harmonic transition-state theory on r²SCAN+rVV10//rev-vdW-DF2 gives the reaction C2H2* → CHC* + H* on Hf/N-terminated HfN(100) (remark: the same calculation in rev-vdW-DF2 missed its lab check on barriers) a log10 of the reaction probability per incident gas molecule at 300 °C of 0.0.

rev-vdW-DF2 predicts that Mo(PF3)3/β-Mo2N(001) (mixed Mo/N termination) (remark: this method missed its lab check) has a formation energy relative to Mo(s), HF(g), PH3(g) and H2(g) of -7.14 eV.

rev-vdW-DF2 predicts that the band of the Si-H stretch of SiH3 bonded to C (the higher in wavenumber of 2 such; one mode per cell) at the reacting site after the step SiH4(g) → SiH3* + H* (at the two atoms of one dimer (bare Si and bare C)) on bare Si(001) slab with the (2×1) reconstruction (2.4 nm² cell) (remark: the product may have lower forms) has an average length of the stretching bonds of 1.496 Å.

PBEsol on HSE06 geometries predicts that Fe on Zr's site in monoclinic ZrO2 (P21/c) (charge 0, spin 2, about C1 symmetry, nucleus: O with 1 Fe at 2.02 Å and 3 Zr at 2.19 to 2.54 Å, 2.02 Å from the atom with the most spin) (remark: the ground state is unsure) has a ¹⁷O isotropic hyperfine coupling constant of -4.10 MHz, a ¹⁷O dipolar hyperfine coupling T (A∥ = a_iso + 2T) of 1.56 MHz, a ¹⁷O CQ of -3.56 MHz and a net spin within the atom's Voronoi cell of 0.062 electrons.

r2SCAN gives SrPt2 (Fd-3m) (r2SCAN structure) a Sharvin conductance per unit area through the (001) plane of 0.589 ×10¹⁵ S/m², a Sharvin conductance per unit area through the (110) plane of 0.602 ×10¹⁵ S/m² and a Sharvin conductance per unit area through the (111) plane of 0.576 ×10¹⁵ S/m².

r²SCAN+rVV10 gives sphalerite-type AlN with Zn and Zr occupying 4.17% and 4.17% of the cation sublattice, respectively (stress-free, one quasi-random Al44Zn2Zr2N48 cell) an average AIM (Bader) charge of Al of 2.49 e, an average AIM (Bader) charge of Zr of 2.27 e, an average AIM (Bader) charge of Zn of 1.07 e and an average AIM (Bader) charge of N of -2.42 e.

a collision-limit estimate on ωB97M-V//PBE0-D3(BJ) gives the gas-phase reaction WCl4(OiPr)2 → WCl4(OiPr) + OiPr (remark: not checked against measurements; unsure, as CCSD(T) disagrees) a common logarithm of an upper bound on the high-pressure-limit rate constant in s⁻¹ at 200 °C of -8.1, a common logarithm of an upper bound on the high-pressure-limit rate constant in s⁻¹ at 300 °C of -3.0 and a common logarithm of an upper bound on the high-pressure-limit rate constant in s⁻¹ at 400 °C of 0.6.

r2SCAN gives an Al interstitial in Al3Ni (Pnma, #62) (remark: this method missed its lab check on diffusion in compounds; its lowest form is Al on Ni's site plus Ni interstitial) an a-axis diffusion barrier of 0.77 eV, a diffusion activation energy Q along the a axis, defect formation plus migration, stoichiometric composition at 300 °C of 2.80 eV, an Em (∥ a) from the lowest metastable minimum on the path of 0.41 eV, a migration energy along the b axis of 0.49 eV, a Qb (formation plus migration), stoichiometric composition at 300 °C of 2.51 eV and a migration barrier along the b axis relative to the lowest metastable state on the path of 0.12 eV.